Ba2InGa4Al3(100) slab in P-4m2, #115, BaInGa2Al termination above BaGa2Al2 and, on the other side, BaGa2Al2 termination above BaInGa2Al | r2SCAN | mean surface excess energy per unit area 0.77 J m⁻² | mean tensile surface stress τ (in-plane average) 1.3 N/m
BaPtSi in P213, (111) surface, ending in Ba over Si | r2SCAN | vacuum work function 3.02 eV
HgBeS2 in Pna21, (110) surface, ending in S over Be, from the bulk band edges | r2SCAN | E_vac − E_CBM 4.22 eV
beta-germanium disulphide, Ge-site Sb (SbGe), site 4e at 0.34 0.5 0.7 | r²SCAN+rVV10 with HSE06 band edges | donor level (+1/0) above Ev 1.59 eV | donor level (+1/0) below Ec 1.88 eV | acceptor level (0/−1) above Ev 2.04 eV | acceptor level (0/−1) below Ec 1.43 eV